Computed values

C11b tungsten silicide, neutral vacant Si site, in the tungsten-rich limit, using a cell of 27 atoms by PBEsol → defect formation enthalpy ΔHf 2.20 eV
Ti6C5N [C2/m], As substituting for C (site 1 of 3), 1 in 15 by LDA → length of lattice vector a 5.272 Å, unit-cell parameter b 9.106 Å, length of lattice vector c 5.262 Å, average distance from the dopant site to its 6 nearest neighbors 2.319 Å, relative change in mean atomic volume 3.634 %
MoReS4, neutral S vacancy (next to 2 Mo and 1 Re) in a sheet, 36-atom cell by PBEsol → work function 4.47 eV
cubic SrF2 [Fm-3m], In substituting for Sr, 1 in 8 by r2SCAN → length of lattice vector a 5.776 Å, average distance from the dopant site to its 8 nearest neighbors 2.467 Å, relative change in mean atomic volume -1.059 %
AlGa₂In₂P₅ [Cm, monoclinic], (010) face, 4.0 Å thick film by r2SCAN+D4 (remark: doubtful: it includes the strain energy of another functional's geometry) → surface energy per unit area 0.76 J m⁻²
ZnNi₃Fe₂ [Pmmm, orthorhombic], neutral Fe antisite on the Ni site (next to 4 Fe, 4 Ni and 4 Zn), pure-element reservoirs, 36-atom supercell by PBEsol → defect formation enthalpy ΔHf 0.51 eV
CaF2-type nickel disilicide, (111) face, 9.4 Å thick film by PBE → N(E) within ~0.2 eV of EF 0.364 states/eV per atom
CuNiCo [Imm2, orthorhombic], (100) face, 6.1 Å thick film by PBEsol → work function 4.58 eV
CuYAs₂ [P4/nmm, tetragonal] by PBE (remark: doubtful: it includes the strain energy of another functional's geometry) → E_form -0.80 eV per atom
AgNaGeS₃ [P2₁, monoclinic] by r2SCAN → volume per atom 23.6 Å³ per atom
ilmenite sodium metabismuthate, (112̄0) face, 5.6 Å thick film by SevenNet-0 (machine-learned potential) → surface energy per unit area 0.67 J m⁻²
Al5N2P2As [R3m], (11-20) surface, 5.4 Å film by RPBE (remark: doubtful: it includes the strain energy of another functional's geometry) → surface energy per unit area 0.54 J m⁻²